Computed values

According to r2SCAN, an Ir atom occupying a Hg lattice site in cinnabar-type HgO (1 out of 12) has a net spin magnetisation per cell of 1.042 Bohr magnetons and a max. atomic spin moment ms of 0.605 Bohr magnetons.
At the r2SCAN+D3(BJ)-ATM level, a neutral P vacancy in BaThP2O8 (space group C2/c) (48-atom cell) (remark: doubtful: the cell isn't fully relaxed) shows a net spin magnetisation per cell of 1 Bohr magnetons and a max. atomic spin moment ms of 0.339 Bohr magnetons.
At the Hartree-Fock level, a neutral O vacancy in SrRuAlO₆ (space group P312, trigonal) (27-atom simulation cell) shows a net spin magnetisation per cell of 7 Bohr magnetons and a max. atomic spin moment ms of 2.153 Bohr magnetons.
At the PBEsol level, a neutral Zn vacancy in YZnGeN₃ (space group Cc, monoclinic) (36-atom simulation cell) shows a net spin magnetisation per cell of 2 Bohr magnetons and a max. atomic spin moment ms of 0.457 Bohr magnetons.
According to TASK, a neutral Mg vacancy (site 1 of 3) in Mg₃Cd₃S₅Se (space group Pm, monoclinic) (24-atom simulation cell) (remark: doubtful: the moment doesn't fit the electron count, so bands are partly filled on this k-mesh) has a net spin magnetisation per cell of 1.523 Bohr magnetons and a max. atomic spin moment ms of 0.342 Bohr magnetons.
At the PBEsol level, a Cd atom occupying a Zn lattice site in In₂MnZnF₆ (space group Fm3̄m, cubic) (1 out of 4) shows a net spin magnetisation per cell of 20 Bohr magnetons and a max. atomic spin moment ms of 4.315 Bohr magnetons.
According to r2SCAN, a neutral interstitial Cu atom in Ba₂ZrGeO₆ (space group Fm3̄m, cubic) (40-atom simulation cell) (remark: doubtful) has a net spin magnetisation per cell of 0.362 Bohr magnetons and a max. atomic spin moment ms of 0.050 Bohr magnetons.
At the r2SCAN+D3(BJ)-ATM level, a Ti atom occupying a Sr lattice site in scheelite-type SrMoO₄ (1 out of 8) shows a net spin magnetisation per cell of 2 Bohr magnetons and a max. atomic spin moment ms of 1.315 Bohr magnetons.
According to HISS, Te substituting for S (site 2 of 4) in VSn2NbS8 (space group P2/m) (1 in 16) has a net spin magnetisation per cell of 4 Bohr magnetons and a max. atomic spin moment ms of 1.833 Bohr magnetons.
At the PBEsol level, a F atom occupying an O lattice site (site 2 of 5) in K₂N₂O₅ (space group P1, triclinic) (1 out of 20) (remark: doubtful: the cell isn't fully relaxed) shows a net spin magnetisation per cell of 1 Bohr magnetons and a max. atomic spin moment ms of 0.303 Bohr magnetons.
According to r2SCAN+rVV10, a Sn atom occupying a P lattice site in CsMg₄PAs₂ (space group P4/mmm, tetragonal) (1 out of 4) has a net spin magnetisation per cell of 1 Bohr magnetons and a max. atomic spin moment ms of 0.187 Bohr magnetons.
At the PBEsol+D3 level, a N atom occupying an O lattice site (next to 1 Cd, 2 Mg and 1 Sn) in Mg₃CdSn₂O₈ (space group Imm2, orthorhombic) (1 out of 16) shows a net spin magnetisation per cell of 1 Bohr magnetons and a max. atomic spin moment ms of 0.778 Bohr magnetons.
At the MS-B86bl level, Mg₇BiTe₈ (space group P4̄m2, tetragonal) (dopants far apart) shows a net spin magnetisation per cell of 2 Bohr magnetons and a max. atomic spin moment ms of 0.293 Bohr magnetons.
According to PBEsol, a neutral Cd vacancy (site 3 of 4) in MgCd₄S₃Se₂ (space group P1, triclinic) (30-atom simulation cell) (remark: doubtful: the moment doesn't fit the electron count, so bands are partly filled on this k-mesh) has a net spin magnetisation per cell of 0.916 Bohr magnetons and a max. atomic spin moment ms of 0.223 Bohr magnetons.
According to BEEF-vdW, a Se atom occupying an I lattice site (next to 1 Ca and 2 Cd) in CaCdI₄ (space group C2/m, monoclinic) (1 out of 24) has a net spin magnetisation per cell of 1.003 Bohr magnetons and a max. atomic spin moment ms of 0.422 Bohr magnetons.
According to PBEsol, a neutral O vacancy (site 2 of 7) in CaCrP₂O₇ (space group P1̄, triclinic) (44-atom simulation cell) (remark: not the ground state) has a net spin magnetisation per cell of 16 Bohr magnetons and a max. atomic spin moment ms of 3.196 Bohr magnetons.